Computed values

DD-r2SCANH run on Ga₂AlBN₄ (space group P-42m, #111) finished: calculated band gap = 4.75 eV
BEEF-vdW run on Hf₃VC₂N₂ (space group P4mm, #99) (remark: doubtful: the cell isn't fully relaxed) finished: magnetization M = 0.17 μ_B/atom
r2SCAN+rVV10 run on AuTlI₄ (space group C2/m, #12) finished: atomic volume = 39.2 Å^3/atom
PBEsol run on monoclinic NiTi, +2% uniaxial strain along [100], other dimensions held finished: ⟨dNN⟩ = 2.526 Å, shortest Ni–neighbor distance in the first coordination shell = 2.526 Å, largest Ni–ligand distance in the first coordination shell = 2.941 Å